Within r2SCAN+rVV10, the Ba-Sr-Ir compound Ba<sub>2</sub>SrIr (Cmcm) is found to have an electronic density of states N(E<sub>F</sub>) with SO coupling of 0.65 per eV per atom.

Within r²SCAN, Mg2Sn (Pnma) is found to have an electronic density of states N(E<sub>F</sub>) with SO coupling of 0.21 per eV per atom.